formula & symmetry & system & method & remark & result \\
\hline
HfO$_{2}$ glass & - & one Ne atom, at one cell's bottleneck, centred 1.31 Å from the nearest atom of the undisturbed glass, closest contact Ne to O 2.22 Å, at the transition state & r2SCAN+rVV10 & a learned potential made the glass; bonds of the glass change; the gas only turns or shifts at the saddle; a lower path may be missing & Bader effective charge of neon -0.05 e; displacement of the most displaced atom of the amorphous host 1.50 Å; host strain energy 2.04 eV \\
Mo substituting for Si at the asymmetric 60° grain boundary (-9 3 4)/(-5 -1 20) in C11b MoSi2 & - & lowest arrangement found, 6.63 antisite atoms per nm² & LAK + Landauer transport & the same calculation in r2SCAN missed its lab check on pure metals' clean boundaries; a lower structure may exist; sensitive to the cell, as the crystal has few channels; may not be converged & resistance–area product (RA) 48.6 fΩ m²; mean electron reflectivity seen from the (-9 3 4) grain 83.5 %; mean electron reflectivity seen from the (-5 -1 20) grain 85.6 %; ballistic Landauer conductance per unit area 0.01738 ×10¹⁵ S/m² \\
slab model of the tetragonal ZrO$_{2}$ (101) surface (P42/nmc, free-standing, 3 cation layers) & - & indexed on a 3.6 × 3.6 × 5.2 Å cell, with 4 H2O taken up on each face per 45 Å² cell & one-shot HSE06 on r2SCAN+rVV10 orbitals and geometries & this method missed its lab check; sensitive to the arrangement of H; the k-mesh can miss a band edge & ionization energy (IE) from the bulk VBM to the mean vacuum level of the two faces 6.63 eV \\
O-terminated TiN(111) with 1 ML O on the sites of the next N layer and H on 1/3 of the O atoms & - & reaction O-H* + SiMe3(NMe2) → O-SiMe3* + HNMe2 (SiMe3(NMe2) = (dimethylamino)trimethylsilane), 0.93 nm² cell & RPBE//r2SCAN+rVV10 & r2SCAN+rVV10 missed its lab check on barriers; a higher saddle may lie on the way & E$_{TS}$ − E$_{IS}$, with the adsorbed state as initial state (IS) 1.92 eV; TS energy relative to separated reactants 1.97 eV \\
amorphous In-Ga-O with In:Ga = 3:1 & - & O atom (neighbours Ga at 1.86 Å (which has 4 O), Ga at 1.88 Å (4 O), In at 2.43 Å (6 O)), defect-free, quenched sample 2, 1 eV broadening, energy scale calibrated to ZnO's measured peak & r2SCAN with half a core hole & not checked against measurements; a learned potential made the glass & O K-edge σ$_{abs}$ at peak 1 of 2 1.23 Mb; cross section at the 2nd of 2 maxima in the O K-edge NEXAFS 0.82 Mb \\
the reaction BHN(C(CH3)(NCH(CH3)2))(CH(CH3)2)* → BN(C(CH3)(NCH(CH3)2))(CH(CH3)2)* + H* on Cu(111) & - & - & rev-vdW-DF2 & - & breaking B-H bond distance at the TS 1.76 Å; imaginary frequency of the transition state (magnitude, rigid slab) 640 cm-1; net QTAIM charge on the adsorbate in the transition state -0.19 e; ZPVE correction to the forward barrier height -0.12 eV \\
gallia & C2/m & β-gallia-type structure, axes b < c < a, β = 104°, in tension along [010], other stresses relaxed & DFT (r2SCAN) & not checked against measurements; in r2SCAN an instability sets in before the peak & engineering tensile strain at peak stress 17.5 % \\
dissociation of gas-phase ReOF$_{3}$⁺ into ReOF$_{2}$⁺ and F & - & - & ωB97M-V//ωB97X-D3(BJ) & not checked against measurements; a ground state's spin is unsure & dissociation energy at 0 K 3.99 eV \\